{"formula": "MgAg2GeO4", "sg": "I-4, tetragonal", "case": "(100) surface, 10.0 Å thick film", "xc": "PBEsol", "mean distance to the nearest neighbour [Å]": 1.894, "distance between the film's outermost nuclei [Å]": 9.403, "shortest distance between two atoms [Å]": 1.716}
{"formula": "CdZnSSe", "sg": "Pmn2_1, orthorhombic", "case": "(100) surface, 4.0 Å thick film", "xc": "HISS", "remark": "doubtful: it includes the strain energy of another functional's geometry", "surface energy [J/m²]": 0.32}
{"formula": "GaAlB2P4", "sg": "Cm, monoclinic", "xc": "PBEsol", "longitudinal speed of sound in a polycrystal [km/s]": 8.278, "transverse speed of sound in a polycrystal [km/s]": 4.959, "elastic Debye temperature [K]": 655.7}
{"formula": "SnS2", "sg": "R-3m", "case": "Se substituting for Sn (site 2 of 2), 1 in 12", "xc": "r2SCAN+rVV10", "calculated widest gap near the Fermi level [eV]": 1.411, "calculated gap between filled and empty levels [eV]": 1.411, "experiment": "undoped SnS2 (CdI2 type, berndtite, P-3m1): band gap = 2.2 eV"}
{"formula": "BaYAgSSe2", "sg": "Cmcm, orthorhombic", "case": "neutral antisite yttrium on the silver sublattice, 36-atom supercell", "xc": "HSE06", "remark": "doubtful: the moment doesn't fit the electron count, so bands are partly filled on this k-mesh", "calculated widest gap near the Fermi level [eV]": 2.207, "calculated gap between filled and empty levels [eV]": 0.000, "net spin moment of the cell [μB]": 1.25, "largest spin moment on one atom [μB]": 0.241}
{"formula": "ZnV2O4", "sg": "Fd-3m", "case": "Pt substituting for V, 1 in 8", "xc": "BEEF-vdW", "remark": "not the ground state", "density of states within about 0.4 eV of the Fermi level [states/eV per atom]": 0.559, "spin polarisation near the Fermi level [%]": 72.27, "net spin moment of the cell [μB]": 13.98, "largest spin moment on one atom [μB]": 1.834}
{"formula": "HfTi2MoN4", "sg": "P-3m1, trigonal", "case": "(11-20) surface, 7.3 Å thick film", "xc": "r2SCAN+SOC", "calculated band gap [eV]": 0.00}
{"formula": "C2N2H5Cl", "sg": "Cmc21", "xc": "HSE06+D3", "remark": "doubtful", "hole mass (harmonic mean over directions) [m_e]": 6.631}